{"compound": "a free-standing (100) film of 8 cation layers cut from polar orthorhombic (Pca21) Hf0.5Zr0.5O2", "system": "polar axis c, Hf and Zr in alternate planes, with 2 H2O taken up on each face per 26 Å² cell", "method": "one-shot HSE06 on r2SCAN+rVV10 orbitals and geometries", "remark": "not checked against measurements; sensitive to the arrangement of H; the k-mesh can miss a band edge", "electron affinity (EA) based on the bulk conduction band edge, on the face with positive polarisation charge [eV]": 1.08, "electron affinity (EA) based on the bulk conduction band edge, on the face with negative polarisation charge [eV]": 1.51}
{"compound": "unsupported (100) nanosheet comprising 6 cationic layers of m-HfO₂ (P21/c)", "system": "nothing adsorbed on either face", "method": "HSE06 on r2SCAN+rVV10 geometries", "remark": "not checked against measurements; the k-mesh can miss a band edge", "electron affinity from the bulk CBM, averaged over both surfaces [eV]": 3.02}
{"compound": "a free-standing (001) film of 6 cation layers cut from monoclinic (P21/c) ZrO2", "system": "1×2 cell, bare", "method": "HSE06 on r2SCAN+rVV10 geometries", "remark": "not checked against measurements; the k-mesh can miss a band edge", "electron affinity from the bulk CBM, averaged over both surfaces [eV]": 3.43}